Nb2W2S5Se3 (No. 6), Cl_{S} center (site 2 of 5), sublattice concentration 1/10; HSE06+D3(BJ); density of states within about 0.4 eV of the Fermi level: 0.303 states/eV per atom
Ru4Ir4Ni (No. 139), (100) surface plane, 8.0 Å slab; HSE06 (remark: doubtful: it includes the strain energy of another functional's geometry); surface energy: 3.4 J/m²
TiMo3S7Se (No. 6), V_{S}⁰ center (site 4 of 7), 24 atoms per supercell; r2SCAN+D3(BJ); mean outward shift of the defect site's first shell of neighbours: 0.195 Å; largest shift of a host atom: 0.431 Å
Hf2CrN3 (No. 71), (001) surface plane, 9.2 Å slab; HSE12s (remark: doubtful: it includes the strain energy of another functional's geometry); surface energy: 3.0 J/m²